First-principles data

Within r²SCAN, Mo at the symmetric [12̄10] tilt grain boundary with (101̄2) boundary plane in hcp Ru (one solute atom per 0.69 nm²) (remark: not checked against measurements) is found to have an energy change on moving the solute from a substitutional site in bulk Ru to the free-surface site where cleavage leaves it of -0.17 eV.